Al5C3N (space group P63mc), +0.5% uniaxial strain along [11-20]
functional: GGA-PBEsol
lowest zone-centre optic mode frequency (negative when imaginary): 80.42 cm⁻¹
direction-averaged optical dielectric constant: 7.278
n$_{avg}$ (long-wavelength limit, mean over directions): 2.698

HfTiNb8 (space group Cmmm)
functional: DFT-LDA
density of electronic states g(E) within roughly 0.4 eV on either side of the Fermi level: 1.414 states/eV per atom

SrAgSCl (space group No. 129)
functional: GGA-PBEsol
remark: doubtful
static k value: 27.6

Rb$_{2}$PdHg$_{2}$Cl$_{8}$ (space group No. 12)
functional: mBEEF
E$_{form}$: -1.26 eV per atom